Relaxed structures from a DFT study of these cases:
- cleavage on the (110) plane of VAl3 (I4/mmm); D022 structure
- the (110) surface of VAl3 (I4/mmm); D022 structure, cut between atomic planes 1.32 Å apart, with Al outermost on one side and V and Al on the other

They can include metastable forms, forms that only their symmetry keeps from distorting, and reference structures, such as a clean host or a free molecule. Many lattices were held, and may come from another functional. Learned potentials proposed many of the starting structures, and made any amorphous part.

A slab (18 Al and 6 V atoms), relaxed in r2SCAN with the first 8 atoms held:
24
Lattice="4.8941 0 0 2.033 4.4518 0 0 0 29.7" pbc="T T F"
Al 2.447 0 12.865
Al 1.017 2.226 12.865
V 0 0 14.188
Al 3.464 2.226 14.188
Al 2.447 0 15.511
Al 1.017 2.226 15.511
Al 0 0 16.834
V 3.464 2.226 16.834
Al 0 0 6.546
Al 1.017 2.226 7.589
Al 3.464 2.226 8.837
V 0 0 9.045
Al 2.447 0 10.08
Al 1.017 2.226 10.24
Al 0 0 11.57
V 3.464 2.226 11.565
Al 2.447 0 18.132
Al 1.017 2.226 18.217
V 0 0 19.432
Al 3.464 2.226 19.493
Al 2.447 0 20.716
Al 1.017 2.226 20.997
V 3.464 2.226 22.059
Al 2.447 0 23.228

A slab (18 Al and 6 V atoms), relaxed in r2SCAN with the first 8 atoms held:
24
Lattice="4.8941 0 0 2.033 4.4518 0 0 0 29.7" pbc="T T F"
Al 2.447 0 12.865
Al 1.017 2.226 12.865
V 0 0 14.188
Al 3.464 2.226 14.188
Al 2.447 0 15.511
Al 1.017 2.226 15.511
Al 0 0 16.834
V 3.464 2.226 16.834
Al 0 0 6.302
V 3.464 2.226 6.481
Al 1.017 2.226 7.54
Al 3.464 2.226 8.944
V 0 0 8.983
Al 2.447 0 10.129
Al 1.017 2.226 10.225
Al 0 0 11.556
V 3.464 2.226 11.568
Al 2.447 0 18.133
Al 1.017 2.226 18.194
V 0 0 19.464
Al 3.464 2.226 19.596
Al 2.447 0 20.702
Al 1.017 2.226 20.878
Al 2.447 0 23.312

A slab (18 Al and 6 V atoms), relaxed in r2SCAN with the first 8 atoms held:
24
Lattice="4.8941 0 0 2.033 4.4518 0 0 0 27.1" pbc="T T F"
Al 0 0 11.542
V 3.464 2.226 11.542
Al 2.447 0 12.865
Al 1.017 2.226 12.865
V 0 0 14.188
Al 3.464 2.226 14.188
Al 2.447 0 15.511
Al 1.017 2.226 15.511
Al 0 0 6.2
V 3.464 2.226 6.418
Al 2.447 0 7.467
Al 1.017 2.226 7.467
Al 3.464 2.226 8.922
V 0 0 8.959
Al 2.447 0 10.191
Al 1.017 2.226 10.191
Al 0 0 16.834
V 3.464 2.226 16.831
Al 2.447 0 18.152
Al 1.017 2.226 18.152
V 0 0 19.485
Al 3.464 2.226 19.611
Al 2.447 0 20.75
Al 1.017 2.226 20.75

A slab (18 Al and 6 V atoms), relaxed in r2SCAN with the first 8 atoms held:
24
Lattice="4.8941 0 0 2.033 4.4518 0 0 0 29.7" pbc="T T F"
Al 2.447 0 12.865
Al 1.017 2.226 12.865
V 0 0 14.188
Al 3.464 2.226 14.188
Al 2.447 0 15.511
Al 1.017 2.226 15.511
Al 0 0 16.834
V 3.464 2.226 16.834
Al 2.802 3.53 6.659
Al 1.031 1.8 7.469
V 5.165 4.384 7.492
Al 3.557 2.219 8.8
V 2.019 4.414 9.044
Al 2.456 0.02 10.144
Al 5.914 2.235 10.2
V 3.464 2.226 11.555
Al 6.923 4.447 11.587
Al 2.448 0 18.173
Al 1.017 2.226 18.173
Al 3.465 2.225 19.431
V 0.001 0 19.495
Al 1.019 2.225 20.857
Al 4.481 4.45 20.856
Al 3.468 2.22 22.1

A slab (18 Al and 6 V atoms, net moment 3.2 μB), relaxed in r2SCAN with the first 8 atoms held:
24
Lattice="4.8941 0 0 2.033 4.4518 0 0 0 27.1" pbc="T T F"
Al 0 0 11.542
V 3.464 2.226 11.542
Al 2.447 0 12.865
Al 1.017 2.226 12.865
V 0 0 14.188
Al 3.464 2.226 14.188
Al 2.447 0 15.511
Al 1.017 2.226 15.511
Al 0 0 6.094
V 3.464 2.226 6.337
Al 2.447 0 7.494
Al 1.017 2.226 7.494
V 0 0 8.94
Al 3.464 2.226 8.904
Al 2.447 0 10.196
Al 1.017 2.226 10.196
Al 0 0 16.834
V 3.464 2.226 16.829
Al 2.447 0 18.152
Al 1.017 2.226 18.152
V 0 0 19.485
Al 3.464 2.226 19.61
Al 2.447 0 20.748
Al 1.017 2.226 20.748

A slab (18 Al and 6 V atoms, net moment 1.8 μB), relaxed in r2SCAN with the first 8 atoms held:
24
Lattice="4.8941 0 0 2.033 4.4518 0 0 0 27.1" pbc="T T F"
V 3.464 2.225 11.542
Al 2.034 4.451 11.542
Al 1.017 2.225 12.865
Al 4.481 4.451 12.865
Al 3.464 2.225 14.188
V 2.034 4.451 14.188
Al 1.017 2.225 15.511
Al 4.481 4.451 15.511
Al 6.917 4.444 6.132
V 3.463 2.224 6.33
Al 1.016 2.223 7.493
Al 4.478 4.451 7.493
Al 3.464 2.225 8.907
V 2.034 4.451 8.943
Al 1.017 2.225 10.194
Al 4.481 4.451 10.194
V 3.464 2.225 16.829
Al 2.034 4.451 16.834
Al 2.449 0 18.152
Al 1.018 2.226 18.152
V 0.002 0 19.485
Al 3.466 2.226 19.61
Al 2.449 0 20.746
Al 1.019 2.226 20.746

A slab (36 Al and 12 V atoms, net moment 1.1 μB), relaxed in r2SCAN with the first 16 atoms held:
48
Lattice="2.861 -4.4518 0 6.9271 4.4518 0 0 0 27.1" pbc="T T F"
V 1.431 -2.226 11.542
Al 0 0 11.542
Al 4.894 0 11.542
V 3.464 2.226 11.542
Al 3.878 -2.226 12.865
Al 2.447 0 12.865
Al 7.341 0 12.865
Al 5.911 2.226 12.865
Al 1.431 -2.226 14.188
V 0 0 14.188
V 4.894 0 14.188
Al 3.464 2.226 14.188
Al 3.878 -2.226 15.511
Al 2.447 0 15.511
Al 7.341 0 15.511
Al 5.911 2.226 15.511
Al 0 0 6.125
Al 4.894 0 6.125
V 1.431 -2.226 6.324
V 3.464 2.226 6.324
Al 3.878 -2.226 7.465
Al 2.447 0 7.465
Al 7.341 0 7.465
Al 5.911 2.226 7.465
Al 1.431 -2.226 8.892
Al 3.464 2.226 8.892
V 0 0 8.958
V 4.894 0 8.958
Al 3.878 -2.226 10.193
Al 2.447 0 10.193
Al 7.341 0 10.193
Al 5.911 2.226 10.193
V 1.431 -2.226 16.826
Al 0 0 16.837
Al 4.894 0 16.837
V 3.464 2.226 16.826
Al 3.878 -2.226 18.154
Al 2.447 0 18.154
Al 7.341 0 18.154
Al 5.911 2.226 18.154
V 0 0 19.483
V 4.894 0 19.483
Al 1.431 -2.226 19.614
Al 3.464 2.226 19.614
Al 3.878 -2.226 20.75
Al 2.447 0 20.75
Al 7.341 0 20.75
Al 5.911 2.226 20.75

A slab (36 Al and 12 V atoms), relaxed in r2SCAN with the first 12 atoms held:
48
Lattice="2.861 -4.4518 0 6.9271 4.4518 0 0 0 28.4" pbc="T T F"
Al 3.877 -2.225 12.865
Al 2.447 0.001 12.865
Al 7.341 0.001 12.865
Al 5.91 2.227 12.865
V 2.861 -4.451 14.188
Al 1.43 -2.225 14.188
Al 6.324 -2.225 14.188
V 4.894 0.001 14.188
Al 3.877 -2.225 15.511
Al 2.447 0.001 15.511
Al 7.341 0.001 15.511
Al 5.91 2.227 15.511
Al 2.861 -4.451 6.195
V 1.43 -2.225 6.485
Al 3.803 -2.222 7.543
Al 2.418 -0.068 7.543
Al 7.369 0.07 7.543
Al 5.985 2.224 7.543
Al 6.324 -2.225 8.664
V 4.894 0.001 8.916
V 2.861 -4.451 8.996
Al 1.43 -2.225 9.011
Al 3.9 -2.223 10.205
Al 2.458 0.02 10.205
Al 7.329 -0.019 10.205
Al 5.888 2.224 10.205
V 6.324 -2.225 11.513
Al 4.894 0.001 11.537
Al 2.861 -4.451 11.561
V 1.43 -2.225 11.595
Al 2.861 -4.451 16.839
V 6.324 -2.225 16.781
Al 4.894 0.001 16.815
V 1.43 -2.225 16.863
Al 3.855 -2.227 18.171
Al 2.435 -0.019 18.171
Al 7.352 0.02 18.171
Al 5.933 2.229 18.171
Al 6.324 -2.225 19.365
V 4.894 0.001 19.379
V 2.861 -4.451 19.459
Al 1.43 -2.225 19.712
Al 3.951 -2.228 20.833
Al 7.312 -0.068 20.833
Al 2.475 0.07 20.833
Al 5.836 2.229 20.833
V 6.324 -2.225 21.891
Al 4.894 0.001 22.181
